## LaScAl2O6 [No. 164]
MACE-MPA-0 (machine-learned potential) results
shear modulus (Hill average): 63.40 GPa
Young's modulus (Hill average): 167.2 GPa
elastic constant C11: 192.2 GPa
elastic constant C12: 114.1 GPa
elastic constant C13: 134.7 GPa
elastic constant C33: 258.8 GPa